Calculated properties

Calculations on HgSeSnTe (space group Cm) with r²SCAN yield a mean distance from the Sn site to its 4 nearest neighbours of 2.934 Å.
With r²SCAN, we obtain for ordered Sn0.25Si0.75 (space group P2/m) a mean distance from the Sn site to its 4 nearest neighbours of 2.579 Å.
Calculations on AlIn3S2Sn2 (space group C2) with HSE06 yield a mean distance from the Sn site to its 4 nearest neighbours of 2.748 Å.
Calculations on Sn2Ge2PAs3 (space group C2) with PBEsol yield a mean distance from the Sn site to its 4 nearest neighbours of 2.828 Å.